Calculated properties

compound; system; theory; remark; result
H_Co defect 0.9 Å beneath the Co/Si-terminated (100) surface of CoSi; H at the side of the vacancy, vacancy formation included; rev-vdW-DF2; "this method missed its lab check on pure metals; the clean slab may be magnetic"; substitution energy of H for Co, H from gaseous ½ H2, Co returned to ferromagnetic solid Co 1.04 eV
Al/Ni-terminated NiAl(110) with one Ni atom 0.2 Å below the surface replaced by Nb; -; RPBE on rescaled rev-vdW-DF2 geometries; the same calculation in rev-vdW-DF2 missed its lab check on pure metals; "reaction energy for substituting Nb for Ni, consuming solid Nb and forming ferromagnetic solid Ni 1.62 eV; impurity segregation energy, E(this site) − E(same site type 4.2 Å deep) -0.51 eV"
single substitutional Mn impurity in the surface plane of Mo(111); -; RPBE on rescaled rev-vdW-DF2 geometries; the same calculation in rev-vdW-DF2 missed its lab check on pure metals; "substitution energy E_sub (references: gas-phase Mn atom, bulk solid Mo) -3.38 eV; impurity segregation energy, E(this site) − E(same site type 5.2 Å deep) -0.72 eV"
Mo in place of one Ru atom 4.2 Å below the Al/Ru-terminated RuAl(110) surface; -; BEEF-vdW on rescaled rev-vdW-DF2 geometries; the same calculation in rev-vdW-DF2 missed its lab check on pure metals; substitutional energy of Mo at the Ru site (μ_Mo and μ_Ru from the pure solids) 1.11 eV
Ta-site Li in amorphous Cu50Ta50; averaged over sites; RPBE on r²SCAN geometries; "not checked against measurements; a learned potential made the glass; only 2 sites gave a value"; substitution energy relative to bulk Li and bulk Ta 0.85 eV
Ru(10-11) with one Ru atom 4.4 Å below the surface replaced by Ni; -; RPBE on rescaled rev-vdW-DF2 geometries; the same calculation in rev-vdW-DF2 missed its lab check on pure metals; substitution energy E_sub (Ni from FM bulk Ni, Ru to bulk Ru) 0.34 eV
single Br_Si substitution 0.3 Å below the Si-terminated (021) surface of C49-TiSi2; a shortest, c intermediate, b longest axis, Br relaxes off-site; BEEF-vdW on rescaled rev-vdW-DF2 geometries; "the same calculation in rev-vdW-DF2 missed its lab check on pure metals; the real surface would probably be partly covered by its own adatoms"; "Br_Si defect formation energy with chemical potentials fixed by gas-phase HBr minus ½ H2 for Br and the elemental solid for Si -0.89 eV; impurity segregation energy, E(this site) − E(same site type 5.1 Å deep) -3.96 eV"
single substitutional Ir impurity in the surface plane of Pt(111); -; rev-vdW-DF2; this method missed its lab check on pure metals; "substitutional energy of Ir at the Pt site (μ_Ir and μ_Pt from the pure solids) 0.63 eV; impurity segregation energy, E(this site) − E(same site type 4.6 Å deep) 0.42 eV"
Si/Ti-terminated TiSi(210) with one Ti atom 0.8 Å below the surface replaced by As; axes b < c < a, As relaxes off the site; BEEF-vdW on rescaled rev-vdW-DF2 geometries; the same calculation in rev-vdW-DF2 missed its lab check on pure metals; "ΔE for host + AsH3(g) → host with As in place of one Ti + 3/2 H2(g) + Ti(s) 1.64 eV; impurity segregation energy, E(this site) − E(same site type 5.1 Å deep) -1.62 eV"
Ta-site B in amorphous Ru37Ta37N26; averaged over sites; r2SCAN; "not checked against measurements; a learned potential made the glass; only 2 sites gave a value"; substitution energy relative to bulk B and bulk Ta 2.02 eV
Ti-site P in amorphous Ti38B25N37; averaged over sites; PBEsol on r²SCAN geometries; "not checked against measurements; a learned potential made the glass"; substitution energy relative to bulk P and bulk Ti 3.61 eV
single Zr impurity on a subsurface Co site 1.9 Å deep in ferromagnetic Co(0001); -; BEEF-vdW on rescaled rev-vdW-DF2 geometries; the same calculation in rev-vdW-DF2 missed its lab check on pure metals; "reaction energy for substituting Zr for Co, consuming solid Zr and forming ferromagnetic solid Co 0.24 eV; impurity segregation energy, E(this site) − E(same site type 4.0 Å deep) -0.10 eV"
Zn on W's site in amorphous W36Si14N50; mean over sites; r2SCAN; "not checked against measurements; a learned potential made the glass; the glass settled further at some sites"; substitution energy relative to bulk Zn and bulk W -0.01 eV
single Nb impurity on a subsurface Ni site 2.0 Å deep in ferromagnetic Ni(111); -; r²SCAN+rVV10 on rescaled rev-vdW-DF2 geometries; the same calculation in rev-vdW-DF2 missed its lab check on pure metals; "reaction energy for substituting Nb for Ni, consuming solid Nb and forming ferromagnetic solid Ni -0.50 eV; impurity segregation energy, E(this site) − E(same site type 4.0 Å deep) -0.20 eV"
Be on Ni's site in amorphous Ni50Ta50; mean over sites; r2SCAN; "not checked against measurements; a learned potential made the glass; only 2 sites gave a value"; substitution energy relative to bulk Be and bulk Ni 0.09 eV
W(100) with one W atom 3.1 Å below the surface replaced by Nb; -; RPBE on rescaled rev-vdW-DF2 geometries; the same calculation in rev-vdW-DF2 missed its lab check on pure metals; "substitutional energy of Nb at the W site (μ_Nb and μ_W from the pure solids) -0.31 eV; impurity segregation energy, E(this site) − E(same site type 4.6 Å deep) -0.13 eV"
H in place of one Ir atom 0.7 Å below the stepped Ir(211) surface; H sits at the side of the vacancy, whose formation is included; BEEF-vdW on rescaled rev-vdW-DF2 geometries; "the same calculation in rev-vdW-DF2 missed its lab check on pure metals; metastable, as the impurity lies lower away from the site"; "substitution energy of H for Ir, H from gaseous ½ H2, Ir returned to solid Ir 0.94 eV; impurity segregation energy, E(this site) − E(same site type 4.6 Å deep) -1.18 eV"
Sb in place of one Si atom 3.3 Å below the Ni/Si-terminated NiSi(010) surface; axes b < a < c; rev-vdW-DF2; this method missed its lab check on pure metals; "ΔE for host + SbH3(g) → host with Sb in place of one Si + 3/2 H2(g) + Si(s) -0.03 eV; impurity segregation energy, E(this site) − E(same site type 5.0 Å deep) -0.09 eV"
Ti-site Nb in amorphous TiB2; averaged over sites; PBEsol on r²SCAN geometries; "not checked against measurements; a learned potential made the glass"; substitution energy relative to bulk Nb and bulk Ti 0.53 eV
Si/Ti-terminated Ti5Si3(0001) with one Ti atom 0.2 Å below the surface replaced by Cu; -; rev-vdW-DF2; this method missed its lab check on pure metals; "substitutional energy of Cu at the Ti site (μ_Cu and μ_Ti from the pure solids) 0.61 eV; impurity segregation energy, E(this site) − E(same site type 5.1 Å deep) -1.28 eV"
Pd in place of one Si atom 2.1 Å below the Sc-terminated ScSi(010) surface; axes c < a < b; r²SCAN+rVV10 on rescaled rev-vdW-DF2 geometries; the same calculation in rev-vdW-DF2 missed its lab check on pure metals; substitutional energy of Pd at the Si site (μ_Pd and μ_Si from the pure solids) 0.31 eV
Ni-site Na in amorphous Ni55W45; averaged over sites; r2SCAN; "not checked against measurements; a learned potential made the glass"; substitution energy relative to bulk Na and bulk Ni 3.30 eV
Sc substituting for one Si atom in the outermost atomic layer of Si-terminated ZrSi2(021); lattice constants c < a < b; RPBE on rescaled rev-vdW-DF2 geometries; the same calculation in rev-vdW-DF2 missed its lab check on pure metals; "substitutional energy of Sc at the Si site (μ_Sc and μ_Si from the pure solids) 0.68 eV; impurity segregation energy, E(this site) − E(same site type 5.6 Å deep) -0.60 eV"
Rh(100) with one Rh atom 3.7 Å below the surface replaced by Zr; -; RPBE on rescaled rev-vdW-DF2 geometries; the same calculation in rev-vdW-DF2 missed its lab check on pure metals; substitutional energy of Zr at the Rh site (μ_Zr and μ_Rh from the pure solids) -1.98 eV
Ag on W's site in amorphous W39Si23N38; mean over sites; r2SCAN; "not checked against measurements; a learned potential made the glass"; substitution energy relative to bulk Ag and bulk W 1.20 eV
Sn substituted for one Si atom 0.6 Å below the Si-terminated hexagonal MoSi2(10-11) surface; -; r²SCAN+rVV10 on rescaled rev-vdW-DF2 geometries; the same calculation in rev-vdW-DF2 missed its lab check on pure metals; "Sn-for-Si substitution energy vs. α-Sn(s) and Si(s) -0.07 eV; impurity segregation energy, E(this site) − E(same site type 4.5 Å deep) -2.18 eV"
P on W's site in amorphous WSi2; mean over sites; r2SCAN; "not checked against measurements; a learned potential made the glass"; substitution energy relative to bulk P and bulk W 1.43 eV
rhodium replacing one aluminum atom in the outermost layer of the (110) surface of CoAl terminated by aluminum and cobalt; -; rev-vdW-DF2; this method missed its lab check on pure metals; "substitutional energy of Rh at the Al site (μ_Rh and μ_Al from the pure solids) 1.71 eV; impurity segregation energy, E(this site) − E(same site type 4.1 Å deep) -0.46 eV"
S substituted for one Ti atom 0.2 Å below the TiN(100) surface; S shifts off the site during geometry optimization; rev-vdW-DF2; "this method missed its lab check on pure metals; run without spin, though it may be magnetic; metastable, as the impurity lies over 1 eV lower away from the site"; "substitutional formation energy E_f (μ_S from gaseous H2S minus H2, μ_Ti from bulk solid Ti) 4.75 eV; impurity segregation energy, E(this site) − E(same site type 4.2 Å deep) -2.87 eV"
substitutional Ta replacing one N atom at a depth of 4.8 Å beneath the N-terminated ε-TaN(10-11) surface; Ta shifts off the site during geometry optimization; r²SCAN+rVV10 on rescaled rev-vdW-DF2 geometries; "the same calculation in rev-vdW-DF2 missed its lab check on pure metals; metastable, as a structure with a displaced host atom lies over 1 eV lower"; substitutional formation energy of Ta on the N site relative to bulk Ta and NH3(g) − 3/2 H2 10.68 eV
one Sc-for-Al substitution 4.0 Å deep in Al3Ti(110) with Al termination; -; rev-vdW-DF2; this method missed its lab check on pure metals; substitutional energy of Sc at the Al site (μ_Sc and μ_Al from the pure solids) 0.51 eV
Ti-site Zr in amorphous Ru50Ti50; averaged over sites; PBEsol on r²SCAN geometries; "not checked against measurements; a learned potential made the glass; only 1 site gave a value"; substitution energy relative to bulk Zr and bulk Ti 0.50 eV